DFT results

1. the aqueous cleavage of the Si-N bond of Si(NH2)3-N(CH3)2 (a cluster model of SiCN) by water (helped by H3PO4), 3 further explicit waters, etchant at 1 mol/L, associative path: ωB97M-V/C-PCM//B3LYP-D4 (remark: this method missed its lab check) Gibbs energy of the third intermediate relative to the separated reactants (adduct, 25 °C) -76.3 kJ/mol, Gibbs energy of the fourth transition state relative to the separated reactants (Si-O breaks, 25 °C) -17.6 kJ/mol, Gibbs energy of the fourth intermediate relative to the separated reactants (adduct, 25 °C) -61.9 kJ/mol, Gibbs energy of the fifth transition state relative to the separated reactants (H transfer, 25 °C) -51.0 kJ/mol, Gibbs energy of the fifth intermediate relative to the separated reactants (adduct, 25 °C) -70.3 kJ/mol, Gibbs energy of the sixth transition state relative to the separated reactants (Si-N breaks, 25 °C) -48.1 kJ/mol
2. reaction SiF3-OSi(OH)3 + HF + CH3COOH (aq, Si-O cleavage, SiO2 cluster model), microsolvated by 3 additional H2O, c(preassociated etchant) = 1 mol/L, associative path: PBE0-D3(BJ)/SMD//B3LYP-D4 (remark: this method missed its lab check) Gibbs energy of the third intermediate relative to the separated reactants (adduct, 25 °C) 11.8 kJ/mol, Gibbs energy of the fourth transition state relative to the separated reactants (Si-O breaks, 25 °C) 19.5 kJ/mol, Gibbs energy of the product complex relative to the separated reactants (25 °C) 8.9 kJ/mol